Calculated properties

Q: What does r²SCAN-D4//ωB97X-D3(BJ) give for the reaction TiCl(OH)₂(g) → Ti(OH)₂(g) + Cl(g) (remark: not checked against measurements)?
A: The dissociation energy at 0 K is 4.97 eV.

Q: What does HSE give for C substituting for Si in beta-Si₃N₄ (charge -1, spin 1/2, about C1 symmetry, nucleus: Si with 4 N at 1.72 to 1.79 Å, 3.0 Å from the atom with the most spin) (remark: this charge is never the stable one; the isotropic part lacks core polarization)?
A: The smallest-magnitude principal value of the ²⁹Si hyperfine tensor is -61.3 MHz, the median-magnitude eigenvalue of A(²⁹Si) is -61.6 MHz and the largest-magnitude principal value of the ²⁹Si hyperfine tensor is -73.3 MHz.

Q: What does detailed balance with unit sticking on r²SCAN+rVV10//rev-vdW-DF2 give for AlH(CH₃)Cl on Al-terminated θ-CuAl₂(001) (remark: the same calculation in rev-vdW-DF2 missed its lab check on binding energies)?
A: The log10 of the desorption rate constant in s⁻¹ at 200 °C is -2.5, the log10 of the desorption rate constant in s⁻¹ at 300 °C is 1.0 and the log10 of the desorption rate constant in s⁻¹ at 400 °C is 3.3.

Task: estimate the r²SCAN+rVV10//rev-vdW-DF2 result for the reaction Ti(N(CH3)2)4* → Ti(N(CH3)2)3* + N(CH3)2* on Si-terminated C54-TiSi2(111) precovered with 8.8 Si per nm² (1.82 nm² cell) (remark: this method puts whole depositions too far uphill; the surface itself rearranges; the search may have missed a lower arrangement of the layer).
Answer: reaction energy with each species adsorbed separately -0.79 eV

Task: estimate the PBE0-D3(BJ) result for the gas-phase reaction WCp2H2 + NH3 → WCp2H(NH2) + H2.
Answer: transition-state imaginary wavenumber (magnitude) 551 1/cm, RTS(N-H) for bond breaking 1.652 Å, RTS(W-H) for bond breaking 1.892 Å, H-H distance of the forming bond at the TS 0.869 Å and TS W-N bond distance (bond being made) 2.112 Å

Task: estimate the RPBE result for O (interstitial) at the Al₃Sc/TiN coincidence interface ((111)∥(111), Ti-terminated TiN) (one solute atom per 0.87 nm², matched at 1:4 surface cells, rotated by 0°, TiN strained by -3.4% and -3.4%) (remark: the same calculation in r2SCAN missed its lab check; an idealized interface, with no sites tried inside the TiN; the conductor would break within itself first).
Answer: ΔW_sep per solute atom (Rice-Wang), solute on the Al₃Sc fracture surface, negative for embrittlement -1.21 eV

Task: estimate the ωB97M-V/SMD//B3LYP-D4 result for aqueous SiH(OSiH3)2-SiH3 (before any attack on the bond shown by the dash).
Answer: bond order (Wiberg) of the Si–Si linkage to the departing fragment 0.93, IAO net charge q(Si) of the central atom 1.24 e, IAO partial charge of the leaving silicon atom 0.31 e, HOMO level -9.711 eV and E(LUMO) (may correspond to a diffuse state) 0.897 eV

Q: What does LDA on r²SCAN+rVV10 geometries give for a free-standing (101) film of 8 cation layers cut from polar orthorhombic (Pca21) Hf0.5Zr0.5O2 (polar axis c, Hf and Zr in alternate planes, at +3% biaxial strain, with 1 × (OH⁻ added on the positive face and H⁺ added on the negative face) per 39 Å² cell) (remark: not checked against measurements; includes the effect of the field from its faces' net charge)?
A: The excess energy per surface area (mean of both faces, relative to the equally strained crystal and free H2O at 0 K) is 1.299 J/m², the energy relative to the bulk monoclinic (P21/c) phase without strain and free H2O at 0 K is 536.0 meV per cation and the ΔE per surface charge pair added by H₂O uptake, vs. the bare slab (negative if favorable) is -2.389 eV.

Q: What does transition-state theory on ωB97M-V//r²SCAN+rVV10 give for the reaction Si-H* + Hf(NMe2)4 → Si-Hf(NMe2)3* + HNMe2 (Hf(NMe2)4 = tetrakis(dimethylamido)hafnium) on 4H-SiC(0001), with one H on each top Si atom (0.98 nm² cell, gas at 10 Pa) (remark: r2SCAN+rVV10 missed its lab check on sticking probabilities; from a constrained structure, not a true saddle; on the hexagonally stacked one of this polytype's two terraces; with estimated vibrations)?
A: The log10 of the net rate per site in s⁻¹ at 150 °C, ignoring competing reactions is -8.0, the log10 of the net rate per site in s⁻¹ at 250 °C, ignoring competing reactions is -7.5, the log10 of the net rate per site in s⁻¹ at 350 °C, ignoring competing reactions is -7.2 and the log10 of the net rate per site in s⁻¹ at 450 °C, ignoring competing reactions is -6.9.

Q: What does transition-state theory with Eckart tunneling on PBE0-D3(BJ)//ωB97X-D3(BJ) give for the gas-phase protolysis Ir(acac)3 + HCl → Ir(acac)2Cl + Hacac (Hacac: acetylacetone (enol), acac: acetylacetonate) (remark: the same calculation in ωB97M-V missed its lab check on rates)?
A: The log10 k_HPL at 100 °C (k in cm³/molecule/s) is -28.9, the log10 k_HPL at 200 °C (k in cm³/molecule/s) is -25.5, the log10 k_HPL at 300 °C (k in cm³/molecule/s) is -23.3 and the log10 k_HPL at 400 °C (k in cm³/molecule/s) is -21.7.

Q: What does HSE06 on r²SCAN geometries give for a Ga atom (neighbours O at 1.79, 1.84, 1.87 and 1.89 Å; nearest metal Zn at 2.90 Å; 4.47 Å from the defect) at an O vacancy (charge +1; the missing O was bonded to 1 Ga and 2 Zn; nearest metals Ga at 1.8 Å, Zn at 2.1 Å, Zn at 2.1 Å, Zn at 3.2 Å and Zn at 3.5 Å) in amorphous InGaZnO4 (cooled at 3 K/ps) (remark: not checked against measurements; a learned potential made the glass; this method's Ga and In couplings were 30 to 70% too small in two measured radicals; the isotropic part lacks core polarization; this form is never the stable one in HSE06)?
A: The Fermi contact term of the ⁶⁹Ga nucleus is 62.7 MHz, the principal ⁶⁹Ga hyperfine coupling constant of smallest magnitude is 59.5 MHz, the intermediate-magnitude principal value of the ⁶⁹Ga hyperfine tensor is 59.7 MHz and the principal ⁶⁹Ga HFCC (largest in magnitude) is 69.1 MHz.

Task: estimate the transition-state theory on r²SCAN+rVV10 result for the reaction Si-O + HF → Si-F + H-O of one molecule with one Si-O bond in carbon-doped oxide (SiCOH) with two CH3 for every three Si (amorphous Si₂₇C₁₈O₄₅H₅₄ model) (at one 1.61 Å bond picked as typical, with the attacked Si bonded to 4 O, and the leaving O to 2 Si at an angle of 145° to the bond) (remark: not checked against measurements; the glass is a bond-switching model; the highest of 2 saddles; no tunnelling or back reaction).
Answer: base-10 logarithm of the ZPE-inclusive rate prefactor in s⁻¹ at 900 °C 11.7

Q: What does PBE0-D3(BJ)/SMD//B3LYP-D4 with no outer waters give for the aqueous conversion of [Co(HO2)2(H2O)3] (trigonal bipyramidal, quartet, ligand bound by 2 O, protonated at O ×2) to [Co(HO2)2(H2O)2] (tetrahedral, quartet, ligand bound by 2 O, protonated at O ×2) (balanced by liquid water; ligand, in any protonation state: peroxide) (remark: not checked against measurements)?
A: The ΔG°(25 °C) is 8.8 kJ/mol.

Task: estimate the ωB97X-D3(BJ) result for the pre-reaction complex of the gas-phase reaction MoCl₅ + Si(OH)(OSiH₃)₃ → Mo(OH)Cl₄ + SiCl(OSiH₃)₃ (doublet; second reactant: a molecular model of a lone silanol; surface modeled: silica).
Answer: Si–Cl distance (bond formed in the reaction) 3.42 Å and Si-Cl Mayer bond order (bond formed by the reaction) 0.04

Task: estimate the rev-vdW-DF2//r²SCAN+rVV10 result for MoOF4 adsorbed on a full inhibitor layer of acetic acid (bound by AcOH + OH* → C2H3O2* + H2O; 5.4 per nm²), less one molecule per cell, on amorphous Al2O3 with 7.2 OH per nm² (1.11 nm² cell) (remark: not checked against measurements; a better pose may have been missed; includes a rearrangement of the surface; one patch of a glass that a learned potential made; the reference layer relaxed to a lower form; the slab has a lower form).
Answer: energy of molecular adsorption, with negative values meaning bound -0.86 eV

Q: What does RPBE//rev-vdW-DF2 give for SiCl₂F* → SiClF* + Cl* on Ni/Si-terminated NiSi(111) (remark: not checked against measurements)?
A: The reaction energy with each species adsorbed separately is -0.47 eV.

Q: What does r²SCAN+rVV10 give for a full inhibitor layer of ethanol (bound by EtOH + OH* → C2H5O* + H2O) on Cu₂O(100) with 5.6 bridging OH/nm² (model of native copper oxide) (1.43 nm² cell, 5.6 molecules per nm²) (remark: this method missed its lab check on layers' densities and losses)?
A: The mean ΔE_rxn per molecule is -0.20 eV and the reaction energy of putting back the most weakly held molecule is -0.21 eV.

Q: What does transition-state theory with Eckart tunneling on ωB97M-V//ωB97X-D3(BJ) give for the bimolecular gas-phase abstraction step CH₃ + TaI₅ → CH₃I + TaI₄ (remark: not checked against measurements; strong spin-orbit coupling is left out)?
A: The log10 k_HPL at 100 °C (k in cm³/molecule/s) is -14.0, the log10 k_HPL at 200 °C (k in cm³/molecule/s) is -13.6, the log10 k_HPL at 300 °C (k in cm³/molecule/s) is -13.4 and the log10 k_HPL at 400 °C (k in cm³/molecule/s) is -13.2.

Task: estimate the ωB97X-D3(BJ) result for the TS for the homogeneous vapor-phase exchange of ligands that converts In(CH₃)₃ and SiH(CH₃)₃ into InH(CH₃)₂ and Si(CH₃)₄ (singlet path).
Answer: bond-breaking In···C distance 2.32 Å, Mayer bond order (MBO) of the In–C bond being broken 0.55, bond-breaking Si···H distance 1.73 Å, Mayer bond order (MBO) of the Si–H bond being broken 0.49, incipient In–H bond distance 1.85 Å and Mayer bond order (MBO) of the In–H bond being formed 0.41

Q: What does a collision-limit estimate on ωB97M(2)//PBE0-D3(BJ) give for the gas-phase reaction [In(SiH3)3]2 → 2 In(SiH3)3 (remark: not checked against measurements; at the collision or kT/h limit)?
A: The log10 k∞ (s⁻¹), upper bound, 400 °C is 13.1.

Q: What does PBE0-D4//rev-vdW-DF2 give for the sublimation Al2(OSiMe3)2H4(s) → Al2(OSiMe3)2H4(g) (molecular crystal, space group C2/c, 2 formula units per primitive cell) (remark: the same calculation in rev-vdW-DF2 missed its lab check on differences between like compounds)?
A: The sublimation energy excluding zero-point and thermal contributions is 122.4 kJ/mol, the heat of sublimation at 298 K (approximated as static energy − 2RT) is 117.5 kJ/mol and the D4 dispersion contribution to the static sublimation energy is 100.3 kJ/mol.

Task: estimate the r²SCAN with semicore states result for a Ga atom (bonded to 4 O at 1.85 to 1.97 Å) (the higher in coupling of 2 such) in amorphous Ga-Zn oxide (Ga:Zn = 5:1) (defect-free, quenched sample 2) (remark: such values missed their lab check; a learned potential made the glass).
Answer: C_Q(⁷¹Ga) 24.6 MHz

Task: estimate the r²SCAN result for the S_Al substitutional defect at the Al₃Sc(111)/Ti(0001) coincidence-lattice interface (one solute atom per 0.87 nm², matched at 1:4 surface cells, rotated by 0°, Ti strained by -1.6% and -1.6%) (remark: not checked against measurements; an idealized interface, with no sites tried inside the Ti; the conductor would break within itself first).
Answer: free-surface segregation energy from a substitutional site in bulk Al3Sc (negative if bound) (solute on the Ti fracture surface) -3.05 eV

Q: What does ωB97X-D3(BJ) give for the vapor-phase conversion of CuCl into CuH₂Cl via H₂ oxidative addition (remark: a species has a lower, rearranged form; a species is a high-lying triplet, not what would really form)?
A: The entropy change of the reaction at 298 K and 1 bar is -77.3 J/(mol K) and the reaction zero-point energy change ΔE_ZPE is -3.7 kJ/mol.